Simulation summary

We ran r2SCAN+rVV10 on Cs2Te2S (Cc) and found that its largest acousto-optic figure of merit for longitudinal sound is 3274.83 10⁻¹⁵ s³/kg, its largest Brillouin figure n⁷p²/ρv is 16091.7 10⁻⁹ m² s/kg, its change of the mean refractive index with pressure is 167.99 10⁻³ per GPa and its largest stress-optic coefficient is 271.8 per TPa.
When CsDyCdTe3 (Cmcm) is calculated with r2SCAN+rVV10, the largest acousto-optic figure of merit for longitudinal sound is 176.80 10⁻¹⁵ s³/kg, the largest Brillouin figure n⁷p²/ρv is 1179.6 10⁻⁹ m² s/kg, the change of the mean refractive index with pressure is 54.37 10⁻³ per GPa and the largest stress-optic coefficient is 24.33 per TPa.
We ran r2SCAN+rVV10 on Sr2Ba2AsPH2 (P21) and found that its largest acousto-optic figure of merit for longitudinal sound is 35.15 10⁻¹⁵ s³/kg, its largest Brillouin figure n⁷p²/ρv is 902 10⁻⁹ m² s/kg, its change of the mean refractive index with pressure is 26.44 10⁻³ per GPa and its largest stress-optic coefficient is 20.71 per TPa.